DFT results

| Compound | Symmetry | Case | Method | Remark | Result |
|---|---|---|---|---|---|
| the gas-phase dissociation BH3(NCMe) → BH3 + MeCN | - | NCMe: acetonitrile | ωB97M-V//ωB97X-D3(BJ) | not checked against measurements | D_0 0.83 eV |
| bare W(110) | - | reaction HfCp2Me2 → C12H15Hf* + H* (by C-H scission; HfCp2Me2 = bis(cyclopentadienyl)dimethylhafnium), 1.13 nm² cell | r²SCAN+rVV10 | - | C–H separation at the saddle point for the bond that breaks 1.50 angstrom; lower limit of the transition-state imaginary frequency 1055 1/cm |
| PF3 on tetragonal MoSi2(112) with Si termination | - | - | RPBE//rev-vdW-DF2 | the same calculation in rev-vdW-DF2 missed its lab check | adsorption energy, with more negative values meaning stronger binding 0.29 eV; energy of formation from HF(g), PH3(g) and H2(g) -0.73 eV |
| AlN(10-10) surface terminated by one NH2 per top-layer Al and one H per top-layer N | - | reaction N-H* + TiCl4 → N-TiCl3* + HCl (first ligand exchange), 0.93 nm² simulation cell | r²SCAN+rVV10 | - | change in zero-point energy on adsorption, before reaction 0.04 eV |
| hydroxylated α-Al2O3(0001) surface with 15.3 bridging OH groups per nm² | - | band of the rock of CH3 bonded to O (6 modes per cell) at the reacting site after the step O-H* + Hf(OMe)4 → O-Hf(OMe)3* + MeOH, slab model with a cell area of 1.4 nm² | r²SCAN+rVV10 | such values missed their lab check in r2SCAN+rVV10; the product may have lower forms | intensity-weighted average harmonic wavenumber 1176 1/cm; harmonic vibrational frequency upon H-to-D isotopic substitution 913 1/cm |
| 2×1-reconstructed clean Si(001) surface at +1.5% biaxial in-plane strain | - | reaction Si2H6(g) → Si2H5* + H* (dissociative adsorption) at the two atoms of one dimer (bare Si and bare Si), 2.44 nm² simulation cell | transition-state theory on r²SCAN+rVV10 | this method missed its lab check on barriers | log10 of the rate coefficient in s⁻¹ for crossing the barrier out of the adsorbed state at 800 °C 11.0; log10 of the rate coefficient in s⁻¹ for crossing the barrier out of the adsorbed state at 1000 °C 11.1 |
| P on S's site beside a vacancy of S in the same plane in free-standing monolayer 2H-MoS2 | - | - | HSE | such sites, shapes and spins missed their lab check | d_min(P–Mo) in charge state -1 2.40 angstrom; Bader net charge on phosphorus in charge state -1 -0.46 e; total spin magnetisation (q = -2) 1 Bohr magnetons; d_min(P–Mo) in charge state -2 2.42 angstrom; Bader net charge on phosphorus in charge state -2 -0.49 e |
| adsorbed CH2CHCH2O on Rh(111) with preadsorbed CO at 5.7 per nm² | - | periodic surface cell of 1.57 square nanometres | rev-vdW-DF2 | this method missed its lab check on clean surfaces; the clean surface's cell may differ in width | change in adsorption energy relative to the clean surface (positive = weaker binding) -0.24 eV |
| a-HfO2 with a surface OH coverage of 6.7 per nm² | - | reaction O-H* + HfCp(NMe2)3 → O-Hf(C5H5)(NMe2)2* + HNMe2 (HfCp(NMe2)3 = (cyclopentadienyl)tris(dimethylamido)hafnium) at a full inhibitor layer of methanesulfonic acid (bound by MeSO3H + OH* → CH3SO3* + H2O; 4.2 per nm²), cell footprint 1.19 nm², gas pressure set to 10 Pa | transition-state theory on optB88-vdW//r²SCAN+rVV10 | not checked against measurements; a higher saddle may lie on the way; a product has no bond to the surface, and might desorb; a surface atom is drawn up, over an unknown barrier; an unconfirmed saddle; one patch of a glass that a learned potential made; with estimated vibrations | log10(net TOF / s⁻¹) at 150 °C, without competing reactions -29.4; log10(net TOF / s⁻¹) at 250 °C, without competing reactions -25.2; log10(net TOF / s⁻¹) at 350 °C, without competing reactions -22.3 |
| decomposition of surface-bound NHNH to surface-bound NHN and hydrogen adatom on Mo(110) | - | - | harmonic transition-state theory on RPBE//rev-vdW-DF2 | - | log10 of the forward rate constant in s⁻¹ at 200 °C 2.6; log10 of the forward rate constant in s⁻¹ at 300 °C 4.5; log10 of the forward rate constant in s⁻¹ at 400 °C 5.9; log10 of the reverse rate constant in s⁻¹ at 300 °C, per site at unit coverages -0.8; log10 of the reactive sticking coefficient at 300 °C 0.0 |
| the aqueous equilibrium [Bi(H2O)8]³⁺ + CH2N5⁻ ⇌ [Bi(CH3N5)(OH)(H2O)5]²⁺ + 2 H2O | - | ligand, in any protonation state: 5-aminotetrazolate | PBE0-D3(BJ)/SMD//B3LYP-D4 with no outer waters | the same calculation in ωB97M-V/SMD missed its lab check; the method's mean absolute error on like measurements is 8.8 log units | log stability constant (log₁₀ K) at 25 °C 11.6 |
| the gas-phase reaction AlH2(OiPr) → AlH2(OH) + propene | - | - | ωB97M-V//PBE0-D3(BJ) | not checked against measurements | ΔH_298K for the reaction 56.9 kJ mol⁻¹; reaction Gibbs free energy at 298 K and 1 bar 7 kJ mol⁻¹; reaction Gibbs free energy at 500 K and 1 bar -28 kJ mol⁻¹; reaction Gibbs free energy at 700 K and 1 bar -63 kJ mol⁻¹ |
| N dopant at the O site of amorphous Ga-Zn-O with cation ratio Ga:Zn = 1:5 | - | on a host O site, original nearest neighbours Ga (1.80 Å), Ga (1.82 Å) and Zn (1.96 Å) | HISS | a learned potential made the glass; not checked against measurements, and a related check on crystals missed; one site in one model; includes a lasting rearrangement of the glass | (1-/1+) level's depth below the conduction band minimum 1.61 eV; (1-/1+) level relative to the valence band maximum 1.89 eV |
| gas-phase dissociative electron attachment e⁻ + MoO(OEt) → Mo(OEt)⁻ + O | - | - | CCSD(T)//ωB97X-D3(BJ) | not checked against measurements; some of this molecule's thresholds have a large triples correction | thermochemical threshold E_th(0 K) 6.09 eV |
| clean, distorted cubic TaN(100) surface | - | surface Ta atom (bonded to 5 N, and to Cl of the adsorbate; 0.6 Å below the adsorbate-free surface's top heavy atom; one of 2 alike) beside reacted SiH2Cl2 (split into ClH2Si (on Ta) and Cl (on Ta)), surface concentration Γ = 0.65 nm⁻² | r²SCAN ΔSCF on r²SCAN+rVV10 geometries | its lab check passed, but had no case like this; the thin slab distorts; the surface is metastable, as it has a lower form; the slab is probably too thin, so it may be 0.4 eV off; its calibration, in a metal, may not carry over; other products may be lower | Ta 4f7/2 BE (vs. E_F, one-point calibration to experiment) 23.95 eV |
| amorphous In-Ga-Zn oxide (In:Ga:Zn = 1:1:2) | - | In atom (bonded to 6 O; 3.08 Å from the defect) at an O vacancy holding two H (charge 0; as two H on metals; the missing O was bonded to 1 In and 3 Zn; nearest metals Zn at 1.8 Å, In at 2.1 Å, Zn at 2.1 Å, Zn at 2.6 Å and Zn at 3.5 Å) | HSE06 on r²SCAN geometries | such values missed their lab check, which had only other elements; a learned potential made the glass | ¹¹⁵In NQCC (C_Q) -111 MHz |
| one F atom replacing one O atom in amorphous In-Ga-Zn oxide (In:Ga:Zn atomic ratio 10:1:1) | - | O site with bonds to Ga (1.86, 1.87 Å) and Zn (1.97 Å) before defect formation, ε_F at the CBM, μ = ½E(F2) and ½E(O2) | DD-PBE0 | a learned potential made the glass; not checked against measurements; one site in one model | defect formation energy E^f[X^q] for q = +1 -1.14 eV |
| SiC | P63mc | Si on C's site at the single Shockley stacking fault (3,1) on (0001), 4H polytype, Zhdanov numbers counted towards the Si face, charge 0, relative to its cubic site in the bulk | PBEsol on rescaled r²SCAN geometries (VASP) | not checked against measurements | site energy at 0.9 Å from the fault center toward the cation face (cubic stacking) 0.009 eV; relative defect energy ΔE at a cubic (k) site 1.6 Å from the fault mid-plane towards the anion-polar face 0.029 eV |
| interstitial H in amorphous Ga2O3 | - | charge -1, with H bonded to Ga at 1.60 Å, and 2.52 Å from the nearest O | r²SCAN | a learned potential made the glass; this method's wavenumbers just missed their lab check | maximum harmonic vibrational wavenumber of H 1754 1/cm; H Bader charge -0.45 e |
| CNC(CH3)NC adsorbed on Ru(10-15) | - | - | rev-vdW-DF2 | - | nearest surface Ru distance from adsorbate C 2.03 angstrom; nearest surface Ru distance from adsorbate N 2.43 angstrom; maximum C–N bond distance in the adsorbate 1.42 angstrom; d(C–C) in the adsorbate 1.50 angstrom; C–H bond distance in the adsorbate 1.10 angstrom |
| low quartz (SiO2) | - | Au dopant on a Si site, charge 0, spin 1/2, about C1 symmetry, nucleus: O with 1 Si at 1.65 Å and 1 Au at 1.88 Å, with the most spin | DD-PBE0 on HSE06 geometries | the sign means little, as η is near 1 | e²qQ/h for ¹⁷O -8.75 MHz |
| aqueous cleavage of the Ga-O bond of Ga(OH)2(H2O)-OZn(OH)(H2O)2 (a cluster model of an oxide of In, Ga, Zn or Sn, such as IGZO or ITO) by OH⁻ | - | extra explicit H2O: 3, etchant: 1 mol/L, reaction type: hydrolysis | ωB97M-V/SMD//B3LYP-D4 | this method missed its lab check; the change with temperature is unreliable; the metal has fewer neighbors than in many solids, so may react far more easily than its film; the metal may hold too few waters; ωB97M-V's barriers on metals are below measured ones; forms with a further bridge, which can be much lower, were left out | Gibbs energy of activation at 80 °C taken as the largest increase from the reactants or any preceding minimum 37.8 kJ mol⁻¹; common logarithm of the transition-state theory (TST) rate per bond per second in 1 molar etchant at 80 °C 7.3 |
| Pd5Ca | P6/mmm, #191 | grain-boundary-free, perfectly rough surfaces (p = 0), orientationally averaged | PBEsol + a Boltzmann size-effect model | not checked against measurements; its bulk resistivity comes from a calculation that missed its lab check | electrical resistivity at T = 295 K for a square cross-section interconnect line with 5 nm width 38.0 μΩ cm; electrical resistivity at T = 295 K for a square cross-section interconnect line with 10 nm width 27.6 μΩ cm; electrical resistivity at T = 295 K for a square cross-section interconnect line with 20 nm width 22.4 μΩ cm; electrical resistivity at T = 295 K for a square cross-section interconnect line with 50 nm width 19.4 μΩ cm |
| tetragonal (P42/nmc) phase of Hf0.5Zr0.5O2 doped with Ga on 6.25% of cation sites, with 1.56% of the O sites vacant for charge compensation | - | in-plane cell vectors of the polar phase's (111) plane scaled by -2% biaxial strain, own orientation of lowest energy, one special quasi-random Hf15Zr15Ga2O63 cell | r²SCAN+rVV10 | the tetragonal cell is distorted, and is tetragonal only on average; the cell is held, and may deform if free | effective infrared-active mode frequency 234 1/cm |